{"formula": "MoRuCoSi3", "sg": "R3m", "xc": "HSE", "density of states within about 0.4 eV of the Fermi level [states/eV per atom]": 0.256}
{"formula": "ZrTa5Mo6", "sg": "C2/m", "case": "neutral tantalum-site vacancy (VTa) (site 3 of 3), 24-atom supercell, referenced to the pure elements", "xc": "GGA-PBEsol", "remark": "doubtful: it relaxed to a cell whose proportions differ from the given one's by over 8%", "formation energy [eV]": 4.87}
{"formula": "ScPdIn5", "sg": "P4/mmm", "case": "neutral interstitial oxygen atom (O_i), supercell of 28 atoms", "xc": "HSE", "density of states within about 0.4 eV of the Fermi level [states/eV per atom]": 0.311}
{"formula": "BaFe2Al9", "sg": "P6/mmm", "case": "manganese incorporated on the iron sublattice (MnFe), x_Mn = 25%", "xc": "GGA-PBEsol", "density of states within about 0.4 eV of the Fermi level [states/eV per atom]": 0.590, "spin polarisation near the Fermi level [%]": -13.08, "net spin moment of the cell [μB]": 1.716, "largest spin moment on one atom [μB]": 0.995}